First-principles data

At the r2SCAN on HSE06 geometries level, Cl_O–Ge_Zr in monoclinic ZrO2 (charge 0, spin 1/2, on the O site with 3 Zr at a mean 2.09 Å, about C1 symmetry, nucleus: O with 3 Zr at 2.11 to 2.19 Å, 2.49 Å from the atom with the most spin) (remark: this charge is never the stable one; in a test radical the isotropic part was over 25% off the all-electron value) shows an isotropic ¹⁷O hyperfine constant A_iso of -34.4 MHz and an anisotropic ¹⁷O hyperfine coupling constant b (A∥ = a + 2b) of -5.86 MHz.